Computed values

Nd5Tc2O12 [C2/m] was studied in r2SCAN shifted to the HSE06 gap, where its n (λ = 589 nm, E at 4° to b) equals 2.06, its principal refractive index at 589 nm (axis inclined 6° to c) equals 2.16 and its principal refractive index at 589 nm (axis close to the bc-plane normal) equals 2.36. NiAsS [Pmn21] was studied in r2SCAN, where its S 3p orbital occupancy per atom equals 4.5 and its E$_F$-referenced center of mass of the occupied S 3p partial DOS equals -4.72 eV.